{"formula": "α-quartz SiO2", "case": "gallium–copper complex (Ga_Si–Cu_i), charge +1, spin 1/2, about C1 symmetry, nucleus: Cu with 4 O at 1.85 to 2.37 Å, part of the defect and with the most spin", "xc": "DD-PBE0 on HSE06 geometries", "remark": "transition-metal guests' couplings missed their lab check; much of the isotropic part may be the PAW potential's error; the orbital term is left out, and may be large", "⁶³Cu isotropic hyperfine constant [MHz]": -113}
{"formula": "monoclinic HfO2", "sg": "P21/c", "case": "Sc on Hf's site next to interstitial Cu, charge +1, spin 1/2, about C1 symmetry, nucleus: Cu with 4 O at 1.90 to 1.93 Å, 1 Sc at 2.51 Å and 1 Hf at 2.59 Å, part of the defect and with the most spin", "xc": "r²SCAN on HSE06 geometries", "remark": "transition-metal guests' couplings missed their lab check; much of the isotropic part may be the PAW potential's error; the orbital term is left out, and may be large", "⁶³Cu isotropic hyperfine constant [MHz]": -347}